Calculations on CeAg2CuCl8 in P-1 with r2SCAN+U+rVV10 yield a volume of 24.1 Å³ per atom.
Calculations on CdBiSb in C2/m with r2SCAN+rVV10 yield a states at the Fermi level of 0.39 per eV per atom.
With r2SCAN+U+rVV10, we obtain for Cd2MnBr6 in P-31m a Curie Weiss temperature of -3.9 K.
Calculations on HgTi(AsO4)2 in C2/m with r2SCAN shifted to the HSE06 gap yield a refractive index at 589 nm (along b) of 1.88, a refractive index at 589 nm (perpendicular to the ab plane) of 1.92 and a refractive index at 589 nm (along a) of 2.00.